Calculated properties

1. CH2CHCHCHO adsorbed on Ru(0001): rev-vdW-DF2 (remark: this method missed its lab check) ΔE_form with CH4, H2O and H2 gases as the energy reference 2.81 eV